Calculated properties

chlorine-modified α-Al₂O₃(11̄02) (4.1 O/nm² of the bare surface replaced, each by 2 Cl), A = 1.22 nm² per surface cell
functional: r²SCAN+rVV10
remark: a rebuilt layer, which a real surface needn't reach
E_VBM − E_vac for the upper half of the slab: -8.11 eV
LUMO energy of the top half of the slab with respect to the vacuum level: -2.71 eV

a single Sb adatom on Os(0001)
functional: transition-state theory on RPBE with r²SCAN+rVV10's prefactor
remark: the same calculation in r2SCAN+rVV10 missed its lab check on barriers
k_hop per path along the easiest direction (T = 25 °C): 9e+08 s⁻¹
k_hop per path along the easiest direction (T = 100 °C): 4.2e+09 s⁻¹
k_hop per path along the easiest direction (T = 250 °C): 2.4e+10 s⁻¹
k_hop per path along the easiest direction (T = 400 °C): 6.4e+10 s⁻¹

CH₂OH on Ru(101̄5) with 0.6 p-cymene nm⁻² preadsorbed, 1.69 nm² cell, cymene: p-cymene
functional: r²SCAN+rVV10//rev-vdW-DF2
remark: the same calculation in rev-vdW-DF2 missed its lab check on clean surfaces; the search may have missed a lower arrangement of the layer
formation energy taking CH₄(g), H₂O(g) and H₂(g) as reference states: 0.32 eV

amorphous SiO₂ surface with 4.1 OH groups per square nanometer, reaction O-H* + SiMe4 → O-SiMe3* + CH4 (first ligand exchange), lateral cell size 1.45 nm²
functional: transition-state theory on HSE06-D3(BJ)//r²SCAN+rVV10 with a CCSD(T) cluster correction
remark: r2SCAN+rVV10 missed its lab check on barriers; one patch of a glass that a learned potential made; the reference surface relaxed to a lower form
common logarithm of the rate coefficient in s⁻¹ for reaction from the adsorbed state at T = 300 °C: -2.1
common logarithm of the rate coefficient in s⁻¹ for reaction from the adsorbed state at T = 400 °C: 0.2